Simulation summary

When initially bare Si(100), with buckled dimers (p(2×2)), after adsorbing 5.1 H per nm² (1.18 nm² cell) is calculated with rev-vdW-DF2//r2SCAN+rVV10 (remark: r2SCAN+rVV10 missed its lab check on level shifts), the shift of the vacuum level from the unmodified surface (against the potential deep in the slab) is -0.24 eV.
We ran r2SCAN+rVV10 on initially bare β-Si3N4(10-10), after adsorbing 1.5 Cl per nm² (1.32 nm² cell) (remark: a rebuilt layer, which a real surface needn't reach) and found that its shift of the vacuum level from the unmodified surface (against the potential deep in the slab) is -0.24 eV.
We ran r2SCAN+rVV10 on the hydroxylated (0001) surface of α-quartz SiO2, initially with 9.7 geminal silanol groups nm⁻², after adsorbing 2.8 HCl nm⁻² (surface unit cell of 1.44 nm²) and found that its shift of the vacuum level from the unmodified surface (against the potential deep in the slab) is 0.49 eV.
When HBr-dosed m-HfO2(-111), initially clean, at an uptake of 1.5 HBr nm⁻² (surface unit cell of 1.31 nm²) is calculated with RPBE//r2SCAN+rVV10, the shift of the vacuum level from the unmodified surface (against the potential deep in the slab) is 0.21 eV.
We ran HSE06//r2SCAN+rVV10 on a rearranged form of amorphous Al2O3 with OH, after adsorbing 0.9 HF per nm² (1.11 nm² cell) (remark: a rebuilt layer, which a real surface needn't reach; one patch of a glass that a learned potential made) and found that its shift of the vacuum level from the unmodified surface (against the potential deep in the slab) is 0.09 eV.
When the initially bare (110) surface of rutile TiO2 after exchanging 3.5 oxygen atoms per square nanometer for 2 fluorine atoms apiece (surface unit cell of 1.15 nm²) is calculated with HSE06//r2SCAN+rVV10 (remark: sensitive to the slab's thickness), the shift of the vacuum level from the unmodified surface (against the potential deep in the slab) is 1.26 eV.
We ran HSE06//r2SCAN+rVV10 on HF-adsorbed AlN(10-10) (surface density 9.7 HF nm⁻², no preadsorbed species) (surface unit cell of 0.93 nm²) (remark: a rebuilt layer, which a real surface needn't reach) and found that its shift of the vacuum level from the unmodified surface (against the potential deep in the slab) is 1.27 eV.
We ran RPBE//r2SCAN+rVV10 on initially bare monoclinic ZrO2(-111), after replacing 6.8 O per nm² by S (1.33 nm² cell) and found that its shift of the vacuum level from the unmodified surface (against the potential deep in the slab) is 1.51 eV.